Mg-Ag-Bi compound Mg4Ag5Bi (#123), (110) facet, d_slab = 9.5 Å
functional: DFT (r2SCAN)
nearest-neighbor distance averaged over all atoms: 2.832 Å
geometric slab thickness excluding atomic radii: 8.195 Å
minimum distance between any two atoms: 2.769 Å

Sc3SiN, (100) film, about 9 Å thick (on the ordered crystal's own axes), with Lu for the outermost Sc
functional: DFT (PBEsol)
nearest-neighbor distance averaged over all atoms: 2.287 Å
z_max − z_min of the atomic positions: 8.668 Å
separation between a replacement atom and the closest atom in the rest of the thin film: 2.130 Å

BaRh2In, (10-10) film, about 12 Å thick (on the ordered crystal's own axes), with Ir for the outermost Rh
functional: DFT (PBEsol)
nearest-neighbor distance averaged over all atoms: 2.656 Å
z_max − z_min of the atomic positions: 10.89 Å
separation between a replacement atom and the closest atom in the rest of the thin film: 2.544 Å

Ta-W-Al compound Ta6W5Al (#71), (001) facet, d_slab = 20.5 Å
functional: DFT (r2SCAN)
nearest-neighbor distance averaged over all atoms: 2.750 Å
geometric slab thickness excluding atomic radii: 18.26 Å
minimum distance between any two atoms: 2.669 Å

Ag2HgGeS3Se (#8), (010) facet, d_slab = 15.9 Å
functional: hybrid DFT (HSE06)
nearest-neighbor distance averaged over all atoms: 2.351 Å
geometric slab thickness excluding atomic radii: 15.90 Å
minimum distance between any two atoms: 2.149 Å

antifluorite Li2S (Fm-3m), (110) surface, 16.1 Å film
functional: DFT (r2SCAN)
remark: doubtful
nearest-neighbor distance averaged over all atoms: 2.419 Å
geometric slab thickness excluding atomic radii: 13.91 Å
minimum distance between any two atoms: 2.373 Å

yttrium nickel boride Y2Ni6B, (111) slab, slab thickness of about 9 Å, indexed in the ordered cell, Y atoms nearest the surface replaced with Er
functional: DFT (PBEsol)
nearest-neighbor distance averaged over all atoms: 2.145 Å
z_max − z_min of the atomic positions: 7.323 Å
separation between a replacement atom and the closest atom in the rest of the thin film: 2.780 Å

potassium copper niobium selenide K2CuNbSe4 (#70), (100) facet, d_slab = 7.1 Å
functional: DFT (r2SCAN)
nearest-neighbor distance averaged over all atoms: 2.602 Å
geometric slab thickness excluding atomic radii: 6.132 Å
minimum distance between any two atoms: 2.290 Å

Ba-Ga-Al compound BaGa3Al (#107), (100) facet, d_slab = 11.4 Å
functional: DFT (r2SCAN)
nearest-neighbor distance averaged over all atoms: 2.819 Å
geometric slab thickness excluding atomic radii: 9.385 Å
minimum distance between any two atoms: 2.622 Å

Ti-Pt-Zn compound Ti2Pt3Zn (#12), (100) facet, d_slab = 4.1 Å
functional: DFT (r2SCAN)
nearest-neighbor distance averaged over all atoms: 2.523 Å
geometric slab thickness excluding atomic radii: 2.638 Å
minimum distance between any two atoms: 2.454 Å

W2S3Se (P21/m), sheet, 2 layers
functional: r2SCAN+D3(BJ)
nearest-neighbor distance averaged over all atoms: 2.424 Å
z_max − z_min of the atomic positions: 9.615 Å
average spacing between neighboring layers: 6.240 Å

MgLaPt4Al2 (R-3m), (11-20) surface, 8.6 Å film
functional: DFT (r2SCAN)
nearest-neighbor distance averaged over all atoms: 2.605 Å
geometric slab thickness excluding atomic radii: 7.331 Å
minimum distance between any two atoms: 2.483 Å

Ta-Co compound TaCo3 (#139), (100) facet, d_slab = 5.4 Å
functional: DFT (PBEsol)
nearest-neighbor distance averaged over all atoms: 2.483 Å
geometric slab thickness excluding atomic radii: 3.624 Å
minimum distance between any two atoms: 2.446 Å

KLiZnTe2 (I-4m2), (100) surface, 13.0 Å film
functional: DFT (r2SCAN)
nearest-neighbor distance averaged over all atoms: 2.816 Å
geometric slab thickness excluding atomic radii: 12.12 Å
minimum distance between any two atoms: 2.566 Å

Ir-Pd compound Ir2Pd3 (#166), (10-11) facet, d_slab = 4.7 Å
functional: DFT (r2SCAN)
nearest-neighbor distance averaged over all atoms: 2.554 Å
geometric slab thickness excluding atomic radii: 4.430 Å
minimum distance between any two atoms: 2.486 Å

V-W-Cr compound V3WCr (#12), (001) facet, d_slab = 5.8 Å
functional: DFT (r2SCAN)
nearest-neighbor distance averaged over all atoms: 2.422 Å
geometric slab thickness excluding atomic radii: 4.832 Å
minimum distance between any two atoms: 2.375 Å

Cs2CdGeTe4 (I-42m), (100) surface, 4.5 Å film
functional: hybrid DFT (HSE06)
nearest-neighbor distance averaged over all atoms: 2.928 Å
geometric slab thickness excluding atomic radii: 2.771 Å
minimum distance between any two atoms: 2.614 Å

Mg-Y-Au compound MgY2Au, (110) slab, roughly 8 Å in thickness, outermost Au sites occupied by Pd
functional: DFT (PBEsol)
nearest-neighbor distance averaged over all atoms: 2.995 Å
z_max − z_min of the atomic positions: 5.175 Å
separation between a replacement atom and the closest atom in the rest of the thin film: 2.833 Å

Ti-Ru-Al compound Ti2Ru5Al3 (#10), (110) facet, d_slab = 8.3 Å
functional: DFT (r2SCAN)
nearest-neighbor distance averaged over all atoms: 2.499 Å
geometric slab thickness excluding atomic radii: 7.395 Å
minimum distance between any two atoms: 2.367 Å

Au-Ag-In compound Au2Ag8In (#12), (001) facet, d_slab = 18.7 Å
functional: DFT (r2SCAN)
nearest-neighbor distance averaged over all atoms: 2.861 Å
geometric slab thickness excluding atomic radii: 18.11 Å
minimum distance between any two atoms: 2.805 Å

Fe-Pt-Ni compound Fe3PtNi2 (#65), (100) facet, d_slab = 7.2 Å
functional: DFT (PBEsol)
nearest-neighbor distance averaged over all atoms: 2.446 Å
geometric slab thickness excluding atomic radii: 5.441 Å
minimum distance between any two atoms: 2.396 Å

Ir-Co compound IrCo3 (#187), (11-20) facet, d_slab = 5.2 Å
functional: DFT (PBEsol)
nearest-neighbor distance averaged over all atoms: 2.371 Å
geometric slab thickness excluding atomic radii: 3.659 Å
minimum distance between any two atoms: 2.309 Å

VSiO3 (C2/c), (001) surface, 5.0 Å film
functional: DFT (r2SCAN)
remark: not the ground state
nearest-neighbor distance averaged over all atoms: 1.705 Å
geometric slab thickness excluding atomic radii: 3.402 Å
minimum distance between any two atoms: 1.589 Å

barium tin copper selenide BaSnCuSe3 (#11), (001) facet, d_slab = 8.6 Å
functional: DFT (r2SCAN)
nearest-neighbor distance averaged over all atoms: 2.677 Å
geometric slab thickness excluding atomic radii: 6.238 Å
minimum distance between any two atoms: 2.397 Å

mcbirneyite (Cu3V2O8), (001) facet, d_slab = 18.2 Å
functional: DFT (r2SCAN)
nearest-neighbor distance averaged over all atoms: 1.754 Å
geometric slab thickness excluding atomic radii: 16.66 Å
minimum distance between any two atoms: 1.661 Å

Ti-Ta-W compound TiTa5W6 (#71), (001) facet, d_slab = 6.8 Å
functional: DFT (r2SCAN)
nearest-neighbor distance averaged over all atoms: 2.740 Å
geometric slab thickness excluding atomic radii: 4.487 Å
minimum distance between any two atoms: 2.732 Å

Ti-Ir-Cu compound Ti4IrCu, (110) slab, roughly 8 Å in thickness, outermost Cu sites occupied by Au
functional: DFT (PBEsol)
nearest-neighbor distance averaged over all atoms: 2.623 Å
z_max − z_min of the atomic positions: 6.528 Å
separation between a replacement atom and the closest atom in the rest of the thin film: 2.678 Å

InAl3P2As2 (Cm), (010) surface, 8.0 Å film
functional: hybrid DFT (HSE06)
nearest-neighbor distance averaged over all atoms: 2.386 Å
geometric slab thickness excluding atomic radii: 6.572 Å
minimum distance between any two atoms: 2.317 Å

MgIn4Ga4 (I4/mmm), (001) surface, 9.4 Å film
functional: DFT (PBEsol)
nearest-neighbor distance averaged over all atoms: 2.949 Å
geometric slab thickness excluding atomic radii: 7.370 Å
minimum distance between any two atoms: 2.811 Å

AgCuTeO (#129), (100) facet, d_slab = 7.5 Å
functional: DFT (r2SCAN)
nearest-neighbor distance averaged over all atoms: 2.235 Å
geometric slab thickness excluding atomic radii: 6.454 Å
minimum distance between any two atoms: 1.910 Å

Pd-Zn-In compound Pd3ZnIn2 (#123), (101) facet, d_slab = 6.0 Å
functional: DFT (r2SCAN)
nearest-neighbor distance averaged over all atoms: 2.629 Å
geometric slab thickness excluding atomic radii: 4.993 Å
minimum distance between any two atoms: 2.524 Å

Mg-Bi compound Mg5Bi (#155), (10-10) facet, d_slab = 8.0 Å
functional: DFT (r2SCAN)
nearest-neighbor distance averaged over all atoms: 3.044 Å
geometric slab thickness excluding atomic radii: 6.586 Å
minimum distance between any two atoms: 2.976 Å